Q: What does r²SCAN+rVV10 give for Bi2K3TbTe6 (space group C2/m, No. 12) (remark: 4f levels left out)?
A: The ΔE_hull is 4 meV per atom, the density is 5.61 g/cm3 and the formation enthalpy with spin-orbit coupling is -0.993 eV/atom.

Task: estimate the r²SCAN result for AuIr5S8 (space group F-43m, No. 216).
Answer: volume-normalized absorption cross section of a small nanosphere in water (400–700 nm) 10 μm²/μm³ and volume-normalized absorption cross section of a small nanosphere in water (700–1350 nm) 7.6 μm²/μm³

Task: estimate the r²SCAN result for Ir2Rh (space group Immm, No. 71) (remark: metallic, and in good metals electrons carry most of the heat).
Answer: electronic thermal conductivity κ_e at 300 K estimated using the Wiedemann-Franz law 110 W/(m K), B/G ratio 1.62, P-wave velocity V_P 5.75 km/s, transverse acoustic velocity 3.34 km/s, Debye velocity 3.71 km/s, Debye temp. 458 K and amorphous limit of the lattice thermal conductivity 1.2 W/(m K)

Task: estimate the r²SCAN result for Y2HfO5 (space group C2/c).
Answer: elastic modulus c46 8.3 GPa

Task: estimate the r²SCAN result for CoFe12Ge3 (space group Pm-3m, No. 221).
Answer: ω_p 4.84 eV, v_F,rms 4.03 ×10⁵ m/s, figure of merit ρ_0λ 11.5 ×10⁻¹⁶ Ω m² and degree of spin polarization of the current 78 %

Q: What does r²SCAN give for Al4Ge2LaNi (space group R-3m, No. 166)?
A: The NN Ni–Al separation is 2.38 angstrom, the NN Al–Ge separation is 2.57 angstrom and the NN La–Ge separation is 3.07 angstrom.

Task: estimate the r²SCAN+U result for CaMoO6Sb (space group C2/c, No. 15).
Answer: NN Mo–O separation 1.92 angstrom, NN Sb–O separation 1.95 angstrom and NN Ca–O separation 2.37 angstrom

Task: estimate the r²SCAN+U result for AcBaCrO4 (space group I4mm, No. 107).
Answer: E_form -3.10 eV/atom

Q: What does r²SCAN+U+rVV10 give for Br2Cl4Tl2V (space group Immm, No. 71)?
A: The theoretical minimum direct energy gap is 1.00 eV and the theoretical band gap including spin-orbit coupling is 0.75 eV.

Task: estimate the r²SCAN+rVV10 result for Cs2Na2P2Se6 (space group C2/m).
Answer: splitting of the top two valence bands 0.26 eV

Task: estimate the r²SCAN result for Al2Cu2Ni3 (space group C2/m, No. 12).
Answer: modulus of rigidity 63.2 GPa, modulus of elasticity in tension 169 GPa, Poisson's ratio ν 0.34, density 7.32 g/cm3, hydrostatic bulk modulus 171 GPa and universal anisotropy 3.5

Task: estimate the r²SCAN result for Ge4IrLa2Ni3 (space group P4mm, No. 99).
Answer: La 5d PDOS per atom integrated over occupied states 2.2, normalized first moment of the occupied La 5d projected density of states about E_F -2.86 eV, La 4f PDOS per atom integrated over occupied states 0.2, normalized first moment of the occupied La 4f projected density of states about E_F -1.91 eV, Ni 3d PDOS per atom integrated over occupied states 8.9 and normalized first moment of the occupied Ni 3d projected density of states about E_F -1.94 eV

Q: What does r²SCAN give for Ti2Cu3Ga3 (space group Pmmm)?
A: The Ga 4p PDOS per atom integrated over occupied states is 2.5 and the normalized first moment of the occupied Ga 4p projected density of states about E_F is -3.35 eV.

Task: estimate the r²SCAN+rVV10 result for LiNa3Pa2Se6 (space group C2/m, No. 12).
Answer: average Na Bader charge 0.86 e, average Li Bader charge 0.91 e, average Pa Bader charge 2.11 e and average Se Bader charge -1.28 e

Q: What does r²SCAN give for AlAuLa (space group Imm2, No. 44)?
A: The average Bader volume per La atom is 22.7 Å^3, the average Bader volume per Au atom is 32.5 Å^3 and the average Bader volume per Al atom is 15.8 Å^3.

Q: What does r²SCAN+U+rVV10 give for MnCl3 (space group P-1)?
A: The total magnetic moment per atom is 0.00 Bohr magnetons per atom.